Simulation summary

MACE-MPA-0 (machine-learned potential) run on Hg2Cd3Se4Te (Imm2), +2% biaxial strain in the (100) plane, other dimensions held finished: energy relative to the unstrained cell = 6.638 meV/atom, mean in-plane stress, positive in tension = 1.616 GPa
PBEsol run on BeAs2 (C2/c, monoclinic), -0.8% biaxial strain in the (001) plane finished: energy relative to the unstrained cell = 1.073 meV/atom, mean in-plane stress, positive in tension = -1.137 GPa
MACE-MPA-0 (machine-learned potential) run on Fe2Ni (Immm), +2% biaxial strain in the (010) plane finished: energy relative to the unstrained cell = 2.252 meV/atom, mean in-plane stress, positive in tension = 1.180 GPa
MACE-MPA-0 (machine-learned potential) run on moganite (silicon(IV) oxide), +1.6% biaxial strain in the (010) plane finished: energy relative to the unstrained cell = 2.759 meV/atom, mean in-plane stress, positive in tension = 2.257 GPa
PBEsol+D3 run on Sb2SSeTe (C2/m), -3% biaxial strain in the (100) plane, other dimensions held finished: energy relative to the unstrained cell = 20.79 meV/atom, mean in-plane stress, positive in tension = -4.512 GPa
rev-vdW-DF2 run on V2CAs2 (R-3m, rhombohedral), +1.5% biaxial strain in the (0001) plane, other dimensions held finished: energy relative to the unstrained cell = 5.915 meV/atom, mean in-plane stress, positive in tension = 4.261 GPa
PBEsol run on ULi4O5 (I4/m, tetragonal), +2.25% biaxial strain in the (001) plane, other dimensions held finished: energy relative to the unstrained cell = 5.267 meV/atom, mean in-plane stress, positive in tension = 3.511 GPa
PBEsol run on rhombohedral barium bismuth oxide, -3% uniaxial strain along [0001], other dimensions held finished: energy relative to the unstrained cell = 8.538 meV/atom, uniaxial stress, positive in tension = -5.314 GPa
PET-OMAD-S (machine-learned potential) run on Cd2AuAg3O8 (P-1, triclinic), -3.6% biaxial strain in the (010) plane finished: energy relative to the unstrained cell = 18.15 meV/atom, mean in-plane stress, positive in tension = -6.726 GPa
PBEsol run on Pd2TeSeS2 (P1), +1% biaxial strain in the (001) plane finished: energy relative to the unstrained cell = 1.904 meV/atom, mean in-plane stress, positive in tension = 1.349 GPa
r2SCAN run on PbGeSi4N8 (I-4, tetragonal), +1.5% shear strain between [100] and [001] finished: energy relative to the unstrained cell = 1.089 meV/atom, shear stress = 2.324 GPa
EAM (force field) run on PtAg3Cu4 (Pmm2), +0.75% biaxial strain in the (010) plane finished: energy relative to the unstrained cell = 0.481 meV/atom, mean in-plane stress, positive in tension = 0.698 GPa
PET-OMat-S+D3(BJ) (machine-learned potential) run on NiAgI4 (C2, monoclinic), +1.5% shear strain between [010] and [100] (remark: doubtful) finished: energy relative to the unstrained cell = 0.164 meV/atom, shear stress = 0.123 GPa
Stillinger-Weber (force field) run on Zn7S5SeTe (R3m, rhombohedral), +0.5% uniaxial strain along [0001] finished: energy relative to the unstrained cell = 0.158 meV/atom, uniaxial stress, positive in tension = 0.471 GPa
PBEsol run on Pb5S2SeTe2 (I4mm, tetragonal), +2.4% biaxial strain in the (110) plane, other dimensions held finished: energy relative to the unstrained cell = 10.15 meV/atom, mean in-plane stress, positive in tension = 2.156 GPa
vdW-DF run on In3AlNAs3 (P3m1), -1.2% biaxial strain in the (0001) plane finished: energy relative to the unstrained cell = 2.722 meV/atom, mean in-plane stress, positive in tension = -1.421 GPa